DFT results

According to PBEsol, the (010) surface plane of monoclinic NiAl3 (nickel trialuminide) in P2_1/m (8.6 Å film) (remark: doubtful) has an electronic density of states near the Fermi level (within about 0.2 eV) of 0.346 states/eV per atom.